First-principles data

r2SCAN+rVV10 predicts that chalcopyrite CuGaSe2 has an energy to release solid Se of 0.89 eV per Se atom and a weight loss as selenium in the first decomposition step of 33.9 %.

r2SCAN predicts that orthorhombic BaYCuSe3 (No. 63) has an energy to release solid Se of 1.21 eV per Se atom and a weight loss as selenium in the first decomposition step of 7.5 %.